- TiNI3 adsorbed on the N/Ti-terminated TiN(100) surface: rev-vdW-DF2 minimum adsorbate–surface Ti–N distance 2.01 Å, shortest Ti_ads–Ti_surf distance 2.77 Å, minimum adsorbate–surface I–Ti distance 2.89 Å, minimum adsorbate–surface N–Ti distance 1.84 Å, longest titanium-iodine bond length in the adsorbate 2.98 Å, titanium–nitrogen bond length in the adsorbate 1.75 Å